First-principles data

Formula & Symmetry & Theory & Result \\
\hline
PdAu$_{3}$Zn$_{2}$ & C2/m & r²SCAN & formation energy per atom -0.2 eV per atom \\
Y$_{3}$O$_{2}$N & Pnma & r²SCAN & DOS(E$_{F}$) 0.27 per eV per atom \\
Tl$_{2}$U$_{2}$O$_{7}$ & C2/m & r²SCAN & electron effective mass for density of states calculations 6.8 mₑ; effective density of states in the conduction band at 300 K 4.4e+20 cm^-3; energy separation between the two lowest conduction bands 0.00 eV; effective mass of holes 1.9 mₑ; valence band DOS mass 1.8 mₑ; effective density of states at the valence band edge at 300 K 6e+19 cm^-3 \\
HfNi$_{5}$As & P4/mmm & r²SCAN & interband contribution to ε$_{2}$ at 0.5 eV 33; interband contribution to ε$_{2}$ at 0.75 eV 35; interband contribution to ε$_{2}$ at 1 eV 34; interband contribution to ε$_{2}$ at 1.25 eV 32; interband contribution to ε$_{2}$ at 1.5 eV 37; interband contribution to ε$_{2}$ at 2 eV 31 \\